Ti7Br16 [P21/c] was studied in HSE06, where its calculated E_gap equals 1.05 eV.
Tl2Cr2O7 [P-1] was studied in HSE06, where its calculated E_gap equals 3.09 eV.
Within HSE06, C12H16BrNO3 [P-1] is found to have a calculated E_gap of 4.87 eV.
Within r²SCAN, Mg4SnSi [P4/mmm, tetragonal] is found to have a calculated E_gap of 0.18 eV.